Relaxed structures from a DFT study of the reaction AlCl2F* → AlCl2* + F* on Al/Ir-terminated IrAl(110) precovered with 11.7 F per nm²

They can include metastable forms and reference structures, such as a clean host or a free molecule. Learned potentials proposed many of the starting structures, and made any amorphous part.

A slab (Al32F12Ir32), relaxed in rev-vdW-DF2 with the first 32 atoms held:
76
Lattice="10.4141 0 0 -3.4714 9.8185 0 0 0 22.5" pbc="T T F"
Ir 0.868 1.227 6
Al 3.471 1.227 6
Ir 6.075 1.227 6
Al 8.678 1.227 6
Al 0 3.682 6
Ir 2.603 3.682 6
Al 5.207 3.682 6
Ir 7.81 3.682 6
Ir -0.868 6.136 6
Al 1.736 6.136 6
Ir 4.339 6.136 6
Al 6.943 6.136 6
Al -1.736 8.591 6
Ir 0.868 8.591 6
Al 3.471 8.591 6
Ir 6.075 8.591 6
Al 0 0 8.126
Ir 2.603 0 8.126
Al 5.207 0 8.126
Ir 7.81 0 8.126
Ir -0.868 2.455 8.126
Al 1.736 2.455 8.126
Ir 4.339 2.455 8.126
Al 6.943 2.455 8.126
Al -1.736 4.909 8.126
Ir 0.868 4.909 8.126
Al 3.471 4.909 8.126
Ir 6.075 4.909 8.126
Ir -2.603 7.364 8.126
Al 0 7.364 8.126
Ir 2.603 7.364 8.126
Al 5.207 7.364 8.126
Ir 0.868 1.212 10.197
Al 8.691 1.243 10.249
Al -0.04 3.705 10.197
Ir 2.612 3.679 10.17
Al 5.192 3.688 10.199
Ir 7.792 3.675 10.213
Ir -0.842 6.131 10.211
Ir 4.367 6.119 10.219
Al 6.945 6.144 10.249
Al -1.723 8.578 10.213
Ir 0.893 8.582 10.238
Al 3.502 8.572 10.202
Ir 6.12 8.594 10.219
Al 3.482 1.204 10.25
Ir 6.065 1.223 10.251
Al 1.751 6.109 10.284
Ir 6.106 4.857 12.113
Ir -0.686 2.432 12.182
Ir 4.411 2.484 12.175
Ir 0.993 4.731 12.201
Ir -2.39 7.16 12.19
Ir 2.782 7.304 12.211
Ir -0.812 9.678 12.191
Ir 4.456 9.675 12.184
Al 1.87 2.365 12.349
Al 7.104 2.354 12.519
Al 5.193 0.039 12.606
Al 6.889 9.637 12.691
Al 0.183 7.316 12.762
F 6.367 1.003 13.745
F 7.148 3.611 13.768
Al 3.051 5.215 13.763
Al 4.822 7.732 13.848
F 1.135 0.388 13.893
F -0.776 4.141 13.924
F 6.623 8.031 13.892
F 1.449 8.53 13.853
F 3.687 3.569 13.971
F 4.888 5.896 13.968
Al -1.738 5.588 14.089
F -0.261 6.634 14.403
F 2.399 5.619 15.239
F 4.273 8.304 15.303
F 7.703 5.75 15.416
